Calculated properties

| Formula | Symmetry | System | Functional | Remark | Result |
|---|---|---|---|---|---|
| CH3CNHCH3/Rh(111) adsorption system | - | - | optB88-vdW//rev-vdW-DF2 | the same calculation in rev-vdW-DF2 missed its lab check | formation energy (gas-phase references: CH4, NH3, H2) 1.64 eV |
| HF2⁻-induced splitting of the Si–N bond of the water-solvated silicon nitride cluster Si(NH2)2F-NHSiH3 | - | no further explicit waters, etchant at 1 mol/L, associative path | ωB97M-V/SMD//B3LYP-D4 | this method missed its lab check; with so few waters the separated reactants lie too high, so the etchant seems too reactive | Gibbs energy ΔG of the post-reactive complex relative to the reactants at infinite separation (25 °C) -50.5 kJ/mol |
| cobalt | Fm-3m | Mn at a substitutional site (MnCo), 108-atom host supercell | r2SCAN | - | μ(Mn) 3.44 Bohr magnetons |
| monoclinic ZrO2 | P21/c | Hg on Zr's site, net spin 1 μB at charge +1 and 0 μB at charge 0, in a metastable form at charge +1 | r²SCAN + one-dimensional multiphonon theory with HSE06 coupling | the host also self-traps holes; from an extrapolated curve; such values missed their lab check badly, and real capture can be far faster | hole trapping cross-section at 300 K, direct multiphonon mechanism, trap charge 0 before capture 2.8e-15 cm² |
| Al2O3/Al0.25Ga0.75N(0001) stack | - | O atom (bonded to 2 Al at 1.71 to 1.72 Å with an angle of 141°; 5.7 Å from the defect's centre; 1.5 Å into the amorphous Al2O3 from the interface at the N face (000-1) of Al0.25Ga0.75N) at an O vacancy (charge 0; 2.9 Å into the amorphous Al2O3 from the interface at the N face (000-1) of Al0.25Ga0.75N) in a stack | HSE06 | one small model of the interface; the glass has partly ordered | IAO partial charge on O in the ground state -0.95 e |
| the reaction CH3OH* → CH3* + OH* on Si-terminated tetragonal WSi2(112) | - | - | rev-vdW-DF2 | not checked against measurements | ΔE of reaction with adsorbates at infinite separation -2.29 eV |
| β-Si3N4(0001) with 6.0 × 10¹⁴ cm⁻² OH and 6.0 × 10¹⁴ cm⁻² NH | - | inhibitor layer of (dimethylamino)trimethylsilane (bound by SiMe3(NMe2) + H* → SiC3H9* + C2H7N), in-plane cell area 1.50 nm² | HSE06-D3(BJ)//r²SCAN+rVV10 | r2SCAN+rVV10 missed its lab check on layers' densities and losses; the slab has a lower form | reaction energy per added molecule from 0 to 0.7 per nm² -1.11 eV; reaction energy per added molecule from 0.7 to 1.3 per nm² -1.15 eV; reaction energy per added molecule from 1.3 to 2 per nm² -1.15 eV; reaction energy per added molecule from 2 to 2.7 per nm² -0.16 eV |
| Ti substituting for Al at the Σ3 (112)[1-10] symmetric tilt grain boundary in L12 Al3Sc | - | substituting for Al 2.8 Å from the boundary plane, one solute atom per 1.64 nm² | r2SCAN | not checked against measurements | energy change on moving the solute from a substitutional site in bulk Al3Sc to the segregation site -0.21 eV |
| the gas-phase protolysis MoCp(CO)2(NO) + HCl → MoCl(CO)2(NO) + CpH | - | - | r²SCAN-D4//ωB97X-D3(BJ) | the same calculation in ωB97M-V missed its lab check on transition metals' reaction enthalpies | enthalpy of reaction at 298 K 90.2 kJ/mol |
| amorphous SiO2 with 4.1 OH per nm² | - | reaction O-[C5H13O2Si]* + HfCp2Me2 → O-Hf(C5H5)2Me* + [C5H13O2Si]Me (HfCp2Me2 = bis(cyclopentadienyl)dimethylhafnium) at a full inhibitor layer of trimethoxy(propyl)silane (bound by Si(nPr)(OMe)3 + H* → SiC5H13O2* + CH4O; 2.8 per nm²), less one molecule per cell,, 1.45 nm² cell | rev-vdW-DF2//r²SCAN+rVV10 | not checked against measurements; one patch of a glass that a learned potential made; the slab has a lower form | E(adsorbed products) − E(separated reactants) -0.16 eV; overall energy change of reaction from isolated reactants to isolated products -0.40 eV |
| the gas-phase reaction Ru(EtCp)(dmpd) + NH3 → Ru(EtCp)(NH2) + Hdmpd | - | dmpd: 2,4-dimethylpentadienyl | PBE0-D3(BJ) | not checked against measurements; the saddle lies below the separated products; the barrier from the reactants' complex may be much higher | Δ‡H (one step, 298 K, from separated reactants) 87.5 kJ/mol; ΔS_act at 298 K, 1 bar (one step, reactants at infinite separation) -160 J/(mol K) |
| gas-phase dissociation HfI(NMe2)2 → Hf(NMe2)2 + I | - | - | B2GP-PLYP-D3(BJ)//ωB97X-D3(BJ) | not checked against measurements | bond dissociation energy at 0 K 3.83 eV |
| monoclinic (P21/c) HfO2 with N on 3.12% of the anion sites and compensating vacancies on 1.56% of the O sites | - | clamped to the polar phase's (001) plane at +2% biaxial strain, in its own lowest orientation, Hf32O61N2 cell | LDA | not checked against measurements | smallest pseudocubic lattice constant 5.079 Å; length of the middle pseudocubic axis 5.079 Å; largest pseudocubic lattice parameter 5.282 Å |
| bare Cu2O(111) | - | reaction Cu* + AlCl3(g) → [1 Al in Cu's place, with 2 Cl adsorbed]* + CuCl(g) at a top Cu atom (originally bonded to 1 O), 1.24 nm² cell | RPBE//r²SCAN+rVV10 | not checked against measurements; a state may be metastable | ΔE_rxn of the conversion -0.59 eV |
| low-density amorphous InGaZnO4 (4.75 g/cm³) | - | Ga atom (neighbours O at 1.85, 1.85, 1.87 and 1.88 Å; nearest metal In at 3.06 Å; 3.54 Å from the defect) at an O vacancy holding one H (charge 0; as H on metal; the missing O was bonded to 2 In and 1 Ga; nearest metals Ga at 1.7 Å, In at 2.7 Å, Zn at 3.3 Å, Ga at 3.3 Å and In at 3.4 Å) | HSE06 on r²SCAN geometries | a learned potential made the glass | spin-up minus spin-down s-electron count in the atomic PAW sphere 0.004 electrons; p-orbital spin population in the atom's PAW sphere -0.001 electrons; local d spin magnetization in the PAW sphere 0.002 electrons |
| zinc telluride | F-43m | interstitial N (N_i) | HSE06 | a lower state may be missing; this method missed its lab check on levels | ZPL of the conduction-band-to-defect transition (initial charge state 0) 1.26 eV; relaxation energy E_rel (electron capture, initial charge 0) 0.31 eV; avg. phonon energy (e⁻ capture at q = 0) 25 meV; HR factor S, lower limit (e⁻ capture, charge state 0) 12.2; classical energy barrier to non-radiative electron capture by the defect in charge state 0 0.74 eV; E_em (radiative e⁻ capture, initial charge 0) 0.96 eV |
| one Fe atom on free-standing monolayer 1H-MoSe2 with one Mo vacancy | - | - | r²SCAN+rVV10 | not checked against measurements; the atom falls into the opening, which then holds it; leaving the opening costs more | penetration barrier through the sheet from the landing site 0.00 eV |
| W(110) (clean surface) | - | ordered monolayer of the phosphonic acid C12H11O3P (R-PO(OH)2 → RPO3H* + ½ H2, R = biphenyl-4-yl) | r²SCAN+rVV10 on rev-vdW-DF2 geometries | not checked against measurements; a small difference, which magnifies errors | differential reaction energy per molecule from 3.54 to 4.04 molecules/nm² (negative = favorable) -3.9 eV; differential reaction energy per molecule from 4.04 to 4.72 molecules/nm² (negative = favorable) -5.4 eV |
| one additional N atom incorporated in an amorphous Ta2N matrix | - | in one cell, at the highest saddle of the easiest endless path, with nearby atoms Ta 2.00, Ta 2.03, Ta 2.18, Ta 2.22, Ta 2.54 Å away | r2SCAN | a learned potential made the glass; no mode is imaginary here, as the unstable one also moves the host | ν_min of the three N modes (host fixed) 93 cm-1; middle of the three N normal-mode frequencies in a rigid host 504 cm-1; frequency of the highest of three localized N vibrations with the host held fixed 753 cm-1 |
| amorphous HfO2 with a surface OH density of 6.7 nm⁻² | - | C atom (bonded to 3 H and Al; C-Al 1.95 Å) of intact adsorbed AlMe2Cl, θ = 0.84 nm⁻² | HSE06 ΔSCF on r²SCAN+rVV10 geometries | not checked against measurements; one small patch, and a learned potential made the glass | C 1s core-level shift (CLS) referenced to C coordinated by 3 H and Al in the free AlMe2Cl molecule -2.45 eV |
| H/Si(111) at a coverage of one H on every top-layer Si atom | - | etch step (*Si)Si(OH)3 + HCl(g) → *SiH + SiCl(OH)3(g) (HCl breaking the last Si-Si back bond), A_cell = 1.15 nm² | transition-state theory on r²SCAN+rVV10 | this method missed its lab check on barriers | log10(r/s⁻¹) for barrier crossing per vacant site from the gas at 1 Torr and 25 °C -12.4; log10(r/s⁻¹) for barrier crossing per vacant site from the gas at 1 Torr and 250 °C -6.4; log10(r/s⁻¹) for barrier crossing per vacant site from the gas at 1 Torr and 600 °C -3.1; base-10 logarithm of the first-order rate constant in s⁻¹ for reaction of the adsorbed reactant at 25 °C -8.9; base-10 logarithm of the first-order rate constant in s⁻¹ for reaction of the adsorbed reactant at 250 °C -0.3; base-10 logarithm of the first-order rate constant in s⁻¹ for reaction of the adsorbed reactant at 600 °C 4.3 |
| copper dialuminide | I4/mcm | Si in solid solution, chemical potentials bounded by the elemental phases or spontaneous vacancy formation, competing compounds not considered | RPBE on r²SCAN geometries | the same calculation in r2SCAN missed its lab check; this route is in doubt | equilibrium activation energy Q for diffusion via Al vacancies in the Cu-rich limit, measured from its lowest-energy site 1.71 eV; equilibrium activation energy Q for diffusion via Al vacancies in the Al-rich limit, measured from its lowest-energy site 2.09 eV |
| CuAl | C2/m | hydrogen displaced off-center from the aluminum lattice site, Al 2d site, unit cell with β = 125° | PBEsol | not checked against measurements | ΔE_f relative to the most stable H site (Cu-rich limit set by E_f = 0 for a native defect) 0.40 eV; ΔE_f relative to the most stable H site (Al-rich limit set by E_f = 0 for a native defect) 1.02 eV; relative formation energy of H (most stable site = 0) at chemical potentials midway between the two limits 0.63 eV |
| cleavage of the Si–H bond in the SiGe cluster model Si(GeH3)F2–H by HF in aqueous solution | - | extra explicit waters: 3, etchant: 1 M, mechanism: associative | PBE0-D3(BJ)/SMD//B3LYP-D4 | this method missed its lab check; the change with temperature is unreliable | log10 of the Eyring rate constant per bond (s⁻¹) at 80 °C and 1 M etchant 4.1 |
| a-In–Ga–Zn–O with cation ratio In:Ga:Zn = 2:3:1 | - | O atom (bonded to 2 In and 1 Ga; 3.10 Å from the defect) at interstitial H (charge -1; as a hydroxyl; nearest metals Ga at 2.5 Å, Ga at 2.7 Å, In at 2.8 Å, In at 3.0 Å and Ga at 3.2 Å) | r2SCAN | not checked against measurements; a learned potential made the glass; it may ionize in a larger cell; metals trap two of the electrons, and in HSE06 such forms are almost never as stable as charge +1; without the cell's charged background, about 0.2 eV higher per unit of positive charge; with the core hole its sign may differ | O 1s binding energy shift without final-state effects, relative to the O average in the defect-free film -0.28 eV; ΔE_B(O 1s, initial state) with respect to the same site in the defect-free cell -0.06 eV |
| bare (111) face of copper | - | TaCl5 adsorbed on a full inhibitor layer of aniline (bound by aniline → C6H6N* + ½ H2; 5.4 per nm²), 1.48 nm² supercell, gas pressure 10 Pa | transition-state theory on optB88-vdW//r²SCAN+rVV10 | not checked against measurements; with estimated vibrations | base-10 logarithm of the equilibrium fractional coverage of the intact adsorbate at 400 °C, without reactions -9.8 |
| isolated system of one neutral fluorine atom and one neutral strontium atom | - | classical trajectories on the repulsive branch of the lowest potential curve found, at the stated c.m. energy | scalar-relativistic MP2 | not checked against measurements | σ_MT(E = 100 eV) 2.77 Å²; σ_MT(E = 300 eV) 1.68 Å²; σ_MT(E = 1000 eV) 0.826 Å²; σ_MT(E = 3000 eV) 0.369 Å² |
| tetragonal (P42/nmc) Hf0.25Zr0.75O2 with uncompensated O vacancies on 3.12% of the O sites | - | fully relaxed Zr24Hf8O62 supercell, one special quasi-random structure | LDA | not checked against measurements | one third of the trace of the optical dielectric tensor 6.11 |
| isolated system of one neutral cobalt atom and one neutral lead atom | - | lowest-energy state found, ratio of the interatomic potential to the unscreened nuclear repulsion | scalar-relativistic r²SCAN | not checked against measurements | Coulomb screening function at an internuclear distance of 0.35 Å 0.0863; Coulomb screening function at an internuclear distance of 0.4 Å 0.0674; Coulomb screening function at an internuclear distance of 0.45 Å 0.0537; Coulomb screening function at an internuclear distance of 0.5 Å 0.0431; Coulomb screening function at an internuclear distance of 0.6 Å 0.0275; Coulomb screening function at an internuclear distance of 0.7 Å 0.0179 |
| one additional F atom incorporated in an amorphous Ti37Al27C36 matrix | - | in one cell, at the most stable site, with nearby atoms Al 1.82, Ti 2.12, Ti 2.16 Å away, without zero-point energy | RPBE on rescaled r²SCAN geometries | not checked against measurements; a cell of the glass isn't fully settled; a learned potential made the glass | absorption energy per atom at the most stable site relative to F2 gas -3.51 eV |
| SrCu2Si2 | I4/mmm | - | r2SCAN | not checked against measurements | ρλ along the a axis at constant λ 13.9 ×10⁻¹⁶ Ω m²; resistivity–mean free path product for transport along c, constant-λ approximation 10.3 ×10⁻¹⁶ Ω m²; direction-averaged ρ₀λ product (constant mean free path approximation) 12.5 ×10⁻¹⁶ Ω m² |
| monoclinic gallium oxide | - | substitutional Pt impurity at the Ga site (PtGa), Ga site type: 6 × O at mean 2.00 Å, spin polarization 0 μB at q = +1 and 1 μB at q = 0 | HISS | such values missed their lab check | Franck–Condon shift d_FC in charge state +1, from the geometry of charge state 0 1.73 eV; S (q = +1, from the q = 0 geometry) 30; effective mode energy in charge state +1, one-dimensional +1/0 configuration coordinate 55 meV; Franck–Condon shift d_FC in charge state 0, from the geometry of charge state +1 1.63 eV; S (q = 0, from the q = +1 geometry) 35; effective mode energy in charge state 0, one-dimensional +1/0 configuration coordinate 42 meV |